MoFe3Al6Si2 [C222]; DFT (r2SCAN); calculated bandgap: 0.45 eV